[GGA-PBE] ordered Hf0.5Ti0.5Mo0.5W0.5O4 (Pmmm): density = 7.469 g/cm³, nearest-neighbor distance averaged over all atoms = 2.016 angstrom, cell parameter a = 3.018 angstrom, b-axis length = 6.757 angstrom, lattice parameter c = 6.915 angstrom, average nearest-neighbor distance around W (CN = 6) = 2.018 angstrom
[DFT-LDA] InSc2N3 (P-3m1), +3% biaxial strain in the (0001) plane ({111} of the parent cubic lattice): cell parameter a = 3.287 angstrom, lattice parameter c = 7.567 angstrom
[MACE-MPA-0 (machine-learned potential)] ordered ZrGe0.5Si0.5O4 (Cmm2), neutral Zr vacancy defect (site 2 of 2), 24-atom supercell, referenced to the pure elements: E_f = 14.05 eV
[HSE] ordered InSe0.5S0.5 (P-3m1), 2D form, 1 monolayer (remark: doubtful): ionization energy = 6.86 eV
[GGA-PBEsol] (11-20)-oriented GeSiCSn surface (R3m), film thickness 3.8 Å: CBM depth below vacuum = 4.09 eV
[GGA-PBEsol] MnP-type PdGe (Pnma), (001) surface, 12.4 Å film: N(E) within ~0.2 eV of E_F = 0.464 states/eV per atom
[DFT-LDA] NbHf2TiO8 (Pmmm), neutral Ti antisite on the Hf site (site 1 of 2), supercell of 36 atoms: average outward relaxation of the first-neighbor shell around the defect = -0.087 angstrom, displacement d_max of the most displaced host atom = 0.160 angstrom
[PET-OMat-S (machine-learned potential)] Al4NiTi (Amm2): formation energy per atom = -0.38 eV per atom
[PET-MAD-S 1.6 (machine-learned potential)] In2BAs3 (P3m1): cell volume per atom = 23.3 A^3/atom
[RPBE] AlLa3O6 (Cmc2_1) (remark: doubtful: it includes the strain energy of another functional's geometry): formation energy per atom = -3.24 eV per atom
[r²SCAN] Pb2MoZrHf2 (C2/m), neutral Zr vacancy defect, supercell of 36 atoms: N(E) within ~0.4 eV of E_F = 0.583 states/eV per atom
[SevenNet-l3i5 (machine-learned potential)] (10-10)-oriented MoTaN2 surface (P-3m1), film thickness 7.5 Å: surface energy σ = 1.29 J/m^2
[r²SCAN] spinel ZnGa2O4 (Fd-3m), neutral Zn vacancy, 28-atom cell: net spin magnetic moment per cell = 2 μ_B, maximum atom-resolved spin moment = 0.443 μ_B
[WC] (11-20)-oriented ordered Mg0.5Zn0.5S0.5Se0.5 surface (R3m), film thickness 6.0 Å: ionization energy = 5.99 eV
[GGA-PBEsol] CuPdLa2Sb4 (P-4m2), neutral Sb antisite on the Cu site, supercell of 32 atoms: average outward relaxation of the first-neighbor shell around the defect = 0.321 angstrom, displacement d_max of the most displaced host atom = 0.386 angstrom
[GGA-PBE] LuSi2TaO8 (I-4m2): cell parameter a = 6.629 angstrom, lattice parameter c = 5.961 angstrom, density = 6.847 g/cm³, nearest-neighbor distance averaged over all atoms = 1.719 angstrom, average nearest-neighbor distance around Ta (CN = 8) = 2.136 angstrom